Simulation summary

Calculations on a (10-10) film of CrSb (about 10 Å thick, with As for the outermost Sb) with GGA-PBE yield a density of states within about 0.2 eV of the Fermi energy of 0.544 states/eV per atom, a spin polarization near the Fermi level of 52.37 % and a highest spin magnetic moment among all atomic sites of 3.128 μ_B.